PBE+U predicts that NaLi3V4O12 (C2) has an atomic volume of 16.9 Å³/atom.